Computed values

crystal, case, functional, remark, energy relative to the bulk rutile (P42/mnm) phase and free HF at 0 K [meV per cation], energy of the crystal that it was cut from relative to the bulk rutile (P42/mnm) phase [meV per cation]
"freestanding (110)-oriented film of TiO₂ in the α-PbO₂ structure (Pbcn, 4 cation layers thick)", "hkl in the 4.5 × 5.5 × 4.9 Å cell setting, 2 HF/35 Å² adsorbed on each face", LDA on r2SCAN+rVV10 geometries, not checked against measurements; these methods wrongly put other TiO2 phases below rutile, -185.4, -28.2